First-principles data

With DFT-PBEsol, we obtain for H_i[0] in tetragonal La2Au3ZnGa4 (space group P-4m2, tetragonal) (30-atom cell, from the pure elements) an E_form of -0.17 eV.

With hybrid DFT (HSE06), we obtain for a thin (11-20)-oriented layer of SrBiO3 (about 12 Å thick (on the ordered crystal's own axes)) a computed smallest valence-to-conduction band gap at the same k-point of 2.225 eV.

With PET-OMat-S (machine-learned potential), we obtain for triclinic MoWP2O8F2 (space group P-1, triclinic) a cell volume per atom of 14.1 Å^3/atom.

With GAM, we obtain for hexagonal Ti4GaC2As (space group P-6m2, hexagonal) a computed band-gap energy of 0.00 eV.

With DFT (r2SCAN), we obtain for monoclinic MgY2ZnCd3 (space group Cm, monoclinic) a S-wave velocity of the polycrystalline material of 2.085 km/s and a Debye temperature (elastic) of 243.7 K.

Calculations on the tetragonal BeCdSe2(110) surface (space group I-42d, tetragonal) (4.0 Å film) with DFT (LDA) (remark: doubtful: it includes the strain energy of another functional's geometry) yield a specific surface energy of 0.58 J/m^2.

Calculations on the orthorhombic FeCo3Pd3(010) surface (space group Imm2, orthorhombic) (5.3 Å film) with hybrid DFT (HSE06) yield a computed band-gap energy of 0.00 eV.

With hybrid DFT (HSE06), we obtain for the rhombohedral AcOH(10-10) surface (space group R-3m, rhombohedral) (3.6 Å film) a CBM depth below vacuum of 1.53 eV.

Calculations on the orthorhombic TiTaMo3(010) surface (space group Fmm2, orthorhombic) (4.5 Å film) with DFT-PBEsol yield a near-Fermi-level density of states (DOS, window half-width ≈ 0.2 eV) of 1.101 states/eV per atom.

With DD-PBE0, we obtain for As_S (next to 2 Cd and 2 Zn) in trigonal CdZn2S3 (space group P31m, trigonal) (1 in 18) a computed widest DOS gap near the Fermi level EF of 1.407 eV, a total spin magnetic moment of the cell of 1 μ_B and a highest spin moment of any atom of 0.276 μ_B.

Calculations on V substituting for Si in Si (space group Ia-3) (1 in 64) with DFT (r2SCAN) yield a lattice parameter a of 6.639 Å, a doped-site bond distance d_avg, averaged over the 4 nearest neighbours of 2.481 Å and a change in cell volume per atom of -0.325 %.

Calculations on Y7ScSi8 (space group Pmm2) (middle pair) with HSE12s yield a near-Fermi-level density of states (DOS, window half-width ≈ 0.4 eV) of 0.433 states/eV per atom.

With DFT-PBEsol, we obtain for the monoclinic Na2HgF4(001) surface (space group C2/m, monoclinic) (15.3 Å film) a valence band maximum below the vacuum level of 6.55 eV.

Calculations on rhombohedral Na2MgCoF6 (space group R3, rhombohedral) with hybrid DFT (HSE06) yield a bulk modulus of 75 GPa.

Calculations on O_i[0] in monoclinic CaTa2O6 (space group C2/m, monoclinic) (36-atom cell, from the pure elements) with MACE-MPA-0 (machine-learned potential) yield an E_form of 0.87 eV.

With MGGAC, we obtain for a thin (010)-oriented layer of SrMg5In6 (about 7 Å thick ({110} on the underlying tetragonal axes)) a vacuum work function of 3.88 eV.

Calculations on P substituting for N (next to 3 Nb and 3 V) in Nb3V2N5 (space group P-6m2) (1 in 20) with r²SCAN+D3(BJ) yield a near-Fermi-level density of states (DOS, window half-width ≈ 0.4 eV) of 0.182 states/eV per atom.

Calculations on Se_Te (site 2 of 6) in a sheet of Bi5SbS3Te6 (1 in 12) with DFT-PBEsol yield a lattice parameter a of 4.190 Å, a b-axis length of 11.12 Å, a geometric thickness (center to center of the outermost atoms) of 7.599 Å, a doped-site bond distance d_avg, averaged over the 6 nearest neighbours of 3.079 Å and a change in the in-plane area per atom of -0.638 %.

With PET-OMat-S (machine-learned potential), we obtain for orthorhombic V2ZnHg3Ga2 (space group Fmmm, orthorhombic) a formation energy from the elements of 0.21 eV/atom.

Calculations on cubic TaCoSi (space group F-43m, cubic) with DFT (r2SCAN) yield a lattice parameter a of 5.592 Å.

With SevenNet-0 (machine-learned potential), we obtain for hexagonal ZrNb3N4 (space group P-6m2, hexagonal) (remark: without LO-TO splitting) a highest Γ-point phonon frequency of 594 1/cm.

Calculations on Rb2PdH4 (space group I4/mmm) with HISS yield a computed widest DOS gap near the Fermi level EF of 4.316 eV and a computed energy separation between the highest filled and lowest empty states of 4.316 eV.

Calculations on orthorhombic YTaNbGe2 (space group F222, orthorhombic) with DFT-PBEsol (remark: doubtful: it relaxed to a cell whose proportions differ from the given one's by over 8%) yield a cell volume per atom of 19.0 Å^3/atom.

Calculations on the rhombohedral Zn2In2O5(11-20) surface (space group R3m, rhombohedral) (3.4 Å film) with PBEsol+D3 yield a valence band maximum below the vacuum level of 5.75 eV.